[SOGGA] TaPtS2Se2, Cl replacing Se (next to 2 Pt and 1 Ta) in a sheet, 25% Cl: density of states within about 0.4 eV of the Fermi level = 0.356 states/eV per atom
[PET-MAD-S 1.6 (machine-learned potential)] Ti3Ag3S8 (R-3m): energy of formation = -1.01 eV per atom